formula & symmetry & case & theory & remark & ε$_{s}$ & observed \\
\hline
ScInN$_{2}$ & C2/m & - & DFT (PBEsol) & - & 47.0 & - \\
KHg$_{2}$AlS$_{4}$ & I222 & at 0.5 GPa & DFT (PBEsol) & - & 10.7 & - \\
Rb2NaRhI2Br4 & C2/m & - & r2SCAN meta-GGA & - & 7.2 & - \\
BaGeF4 & Amm2 & - & r2SCAN meta-GGA & - & 9.8 & - \\
ZnIn$_{2}$SnO$_{6}$ & R3 & -1.2% uniaxial strain along [0001] & DFT (PBEsol) & doubtful & 14.2 & - \\
Al$_{4}$GaN$_{5}$ & Immm & -3.6% biaxial strain in the (001) plane & r²SCAN+D4 & - & 17.5 & - \\
hexagonal gallium phosphide & - & - & r2SCAN meta-GGA & - & 11.1 & GaP (zincblende, F-43m): static permittivity 11.1 (300 K) \\
Li$_{2}$YGaTe$_{4}$ & I$\bar{4}$ & - & DFT (PBEsol) & - & 9.0 & - \\
Ba$_{2}$AuP & Fm$\bar{3}$m & -1.5% biaxial strain in the (111) plane & r2SCAN meta-GGA & - & 32.2 & - \\
potassium hydrosulfide & P2$_{1}$/m & - & DFT (PBEsol) & - & 6.7 & - \\
Ca$_{4}$Po$_{3}$Te & Pm$\bar{3}$m & +3.6% biaxial strain in the (001) plane & r²SCAN+D3(BJ)-ATM & - & 14.4 & - \\
AuAlS2 & C2/c & +0.75% biaxial strain in the (001) plane & r2SCAN meta-GGA & - & 11.9 & - \\
VBiO$_{5}$ & C2/c & -0.75% biaxial strain in the (001) plane & r2SCAN meta-GGA & - & 12.7 & - \\
K$_{2}$YInO$_{4}$ & P2/m & - & r2SCAN meta-GGA & - & 11.8 & - \\
AlIn3SnO8 & Cm & - & r2SCAN meta-GGA & - & 9.6 & - \\
HfThSi$_{2}$O$_{8}$ & I$\bar{4}$m2 & - & DFT (PBEsol) & - & 13.2 & - \\